Calculated properties

According to MS-PBEl, BaPbHgO2Br2 in Cm, no. 8 has a mean electron mass of 0.81 electron masses.

According to r²SCAN+rVV10, As2OSe2 in C2/m, no. 12 has a mean electron mass of 0.42 electron masses.

At the PBEsol level, Cu3Ga3S4O2 in P-1, no. 2 (remark: doubtful) shows a mean electron mass of 0.31 electron masses.

According to r2SCAN, MgGe2O3 in C2/m, no. 12 has a mean electron mass of 0.86 electron masses.

According to r2SCAN, RbAgS3 in C2/c has a mean electron mass of 0.49 electron masses.

At the EV93 level, strontium bismuth oxide (SrBiO3) in R3, no. 146 shows a mean electron mass of 2.43 electron masses.

At the PBEsol level, sodium lithium zirconium sulfide (Na2Li2ZrS4) in C2/m, no. 12 (remark: doubtful) shows a mean electron mass of 0.63 electron masses.

According to HISS, strontium magnesium zinc fluoride (SrMgZn2F8) in Cmmm, no. 65 has a mean electron mass of 0.54 electron masses.

According to r2SCAN, Cs2Y2S3Te in P3m1, no. 156 has a mean electron mass of 0.51 electron masses.

According to HSE06, barium lead strontium oxide (BaPb2SrO4) in Cmmm, no. 65 (remark: doubtful) has a mean electron mass of 0.19 electron masses.

At the rev-vdW-DF2 level, a sheet of Ge2O3 in R-3, no. 148 (1-layer) shows a mean electron mass of 0.65 electron masses.

At the r²SCAN+D3(BJ) level, As4Se3SBr4 in Cm, no. 8 shows a mean electron mass of 0.47 electron masses.

At the SCAN+rVV10 level, radium silver tin sulfide (RaAg2SnS4) in I222, no. 23 shows a mean electron mass of 0.29 electron masses.

At the LAK level, a sheet of CrS2 in R3m (4 layers) shows a mean electron mass of 0.86 electron masses.

At the HSE06 level, magnesium mercury selenide (Mg2HgSe3) in Cc, no. 9 shows a mean electron mass of 0.18 electron masses.

At the r²SCAN+D3(BJ)-ATM level, a sheet of In5Ga3Te4Se4 in Cm, no. 8 (2 monolayers) shows a mean electron mass of 0.30 electron masses.

At the rev-vdW-DF2 level, Hf2Te3SCl4 in Cm, no. 8 (remark: doubtful) shows a mean electron mass of 0.35 electron masses.

According to rVV10, a sheet of ordered InTe0.5Se0.5 in Cm, no. 8 (4 monolayers) has a mean electron mass of 0.25 electron masses.

According to r²SCAN+D3(BJ), a sheet of LiO2Cl in P42/ncm (1 layer) has a mean electron mass of 1.27 electron masses.

At the PBEsol level, Na2LaYTeS3 in Pm, no. 6 shows a mean electron mass of 0.52 electron masses.

At the TASK level, InAl2As2Sb in I-4m2, no. 119 shows a mean electron mass of 0.16 electron masses.

At the r²SCAN+D3(BJ) level, ordered InSe0.25S0.75 in P1, no. 1 shows a mean electron mass of 0.30 electron masses.

According to rev-vdW-DF2, a sheet of ScSbS3 in P2_1/m, no. 11 (1-layer) has a mean electron mass of 0.66 electron masses.

At the PBEsol level, lithium scandium titanium oxide (LiScTi2O6) in Pmc2_1, no. 26 shows a mean electron mass of 2.23 electron masses.

At the rev-vdW-DF2 level, a sheet of Sn4PtS5Se5 in Cm, no. 8 (1-layer) (remark: doubtful) shows a mean electron mass of 0.47 electron masses.

According to HSE06, Li2MgZrSe3S in Pm, no. 6 has a mean electron mass of 0.39 electron masses.

At the r²SCAN+rVV10 level, In2SiS2Se in P-1, no. 2 (remark: doubtful) shows a mean electron mass of 0.42 electron masses.

At the r2SCAN level, ScInCr2O8 in P-3m1 (remark: doubtful) shows a mean electron mass of 1.19 electron masses.

According to PBEsol+D3(BJ), Rb2GeClBr3 in Immm, no. 71 has a mean electron mass of 0.18 electron masses.

According to PBEsol, Li4TeSeO8 in P222_1, no. 17 has a mean electron mass of 0.74 electron masses.

According to HSE06, In3Ga2AsSb4 in Cm, no. 8 has a mean electron mass of 0.02 electron masses.

According to MGGAC, MgSiPAs in I2_12_12_1, no. 24 has a mean electron mass of 0.35 electron masses.